DFT results

r2SCAN with spin-orbit coupling in second variation predicts that hexagonal manganese monoantimonide has a r2SCAN orbital moment on the atom with the largest magnetic moment of 0.032 Bohr magnetons.